Computed values

r2SCAN+rVV10 run on KYSe2 (R-3m) finished: density = 4.16 g/cm3, signed distance to the hull of all other phases (positive above) = -205 meV atom⁻¹, atomization energy per atom = 4.73 eV per atom
r²SCAN run on Al2SiO2N2 (Pm, monoclinic) finished: density = 3.08 g/cm3, atomization energy per atom = 6.11 eV per atom [expt.: Al2SiO2N2 (phase not stated): density = 3.1 g/cm³]
r²SCAN run on Li2CrMn3As3 (C2/c, monoclinic) finished: density = 4.67 g/cm3, atomization energy per atom = 3.32 eV per atom
r²SCAN run on KMnCrTe2 (I-4m2, tetragonal) finished: density = 4.61 g/cm3, signed distance to the hull of all other phases (positive above) = 21 meV atom⁻¹, atomization energy per atom = 3.17 eV per atom
GGA-PBEsol run on Cs2Cr3ThO12 (R3, rhombohedral) finished: density = 4.58 g/cm3
r2SCAN+U run on Na5Fe3O8 (P-1, triclinic) finished: density = 4.01 g/cm3
r2SCAN+U run on KMnBr3 (Pnma, orthorhombic) finished: density = 3.82 g/cm3, signed distance to the hull of all other phases (positive above) = -10 meV atom⁻¹ [expt.: density = 3.85 g/cm³ (NH4CdCl3 type, powder, 298 K, pycnometry)]
r²SCAN run on Rb2Mo4O13 (C2/m, monoclinic) finished: density = 4.43 g/cm3, signed distance to the hull of all other phases (positive above) = 78 meV atom⁻¹, atomization energy per atom = 5.31 eV per atom
GGA-PBE run on DyIr4Ge2 (P42/mnm) finished: density = 15.26 g/cm3, signed distance to the hull of all other phases (positive above) = 40 meV atom⁻¹, total DOS at the Fermi energy = 0.50 per eV per atom
r²SCAN run on Hf2GeSb3 (P-4m2, tetragonal) finished: density = 9.87 g/cm3, signed distance to the hull of all other phases (positive above) = 4 meV atom⁻¹, atomization energy per atom = 4.53 eV per atom, total DOS at the Fermi energy = 0.32 per eV per atom
r2SCAN+rVV10 run on K2Se (Pnma) finished: density = 2.62 g/cm3, signed distance to the hull of all other phases (positive above) = -170 meV atom⁻¹, atomization energy per atom = 2.80 eV per atom [expt.: K2Se (Fm-3m): cohesive energy = 2.7 eV per atom (heats of formation); K2Se (cubic, Fm-3m): density = 2.29 g/cm³ (298 K)]
r2SCAN+rVV10 run on Rb2Pt3Nb2O12 (C2/m) finished: density = 5.95 g/cm3, signed distance to the hull of all other phases (positive above) = 79 meV atom⁻¹, atomization energy per atom = 5.26 eV per atom
r²SCAN run on RbTaWO6 (Ima2) finished: density = 6.45 g/cm3, signed distance to the hull of all other phases (positive above) = -30 meV atom⁻¹, atomization energy per atom = 6.45 eV per atom
r2SCAN+rVV10 run on thallium cobalt trichloride (Pm-3m, cubic) finished: density = 5.35 g/cm3, atomization energy per atom = 3.35 eV per atom
r2SCAN+D4 run on phosphorus(V) fluoride (P63/mmc, hexagonal) finished: density = 2.70 g/cm3, signed distance to the hull of all other phases (positive above) = -507 meV atom⁻¹
r2SCAN+rVV10 run on cupric chloride (Cc, monoclinic) finished: density = 3.67 g/cm3, signed distance to the hull of all other phases (positive above) = 32 meV atom⁻¹, atomization energy per atom = 3.02 eV per atom [expt.: CuCl2 (C2/m): cohesive energy = 2.85 eV per atom (heats of formation); CuCl2 (tolbachite, C2/m): density = 3.4 g/cm³]
r2SCAN+rVV10 run on TaI2Br3 (C2/m, monoclinic) finished: density = 5.44 g/cm3, signed distance to the hull of all other phases (positive above) = 7 meV atom⁻¹, atomization energy per atom = 3.45 eV per atom
r²SCAN run on K2LaS4Br (I-42d) finished: density = 2.94 g/cm3, atomization energy per atom = 3.89 eV per atom
GGA-PBE run on LiSr2RuO6 (I4/m, tetragonal) finished: density = 5.13 g/cm3, signed distance to the hull of all other phases (positive above) = -39 meV atom⁻¹, atomization energy per atom = 4.93 eV per atom, total DOS at the Fermi energy = 0.49 per eV per atom
GGA-PBE run on RbAuSe (Cmcm, orthorhombic) finished: density = 5.63 g/cm3, signed distance to the hull of all other phases (positive above) = -43 meV atom⁻¹, atomization energy per atom = 2.91 eV per atom
GGA-PBE run on monoclinic Cu2SiS3 (Cc, monoclinic) finished: density = 3.89 g/cm3, signed distance to the hull of all other phases (positive above) = 15 meV atom⁻¹, atomization energy per atom = 3.91 eV per atom [expt.: density = 3.63 g/cm³ (low-temperature)]
r²SCAN run on Ba2BC2N2(CN) (R3m, rhombohedral) finished: density = 3.48 g/cm3, signed distance to the hull of all other phases (positive above) = 297 meV atom⁻¹, atomization energy per atom = 5.80 eV per atom
r2SCAN+D4 run on TaI4Br (Cc) finished: density = 4.95 g/cm3, signed distance to the hull of all other phases (positive above) = 39 meV atom⁻¹
r²SCAN run on KCr2OsO6 (C2221) finished: density = 4.88 g/cm3, signed distance to the hull of all other phases (positive above) = 38 meV atom⁻¹, atomization energy per atom = 5.22 eV per atom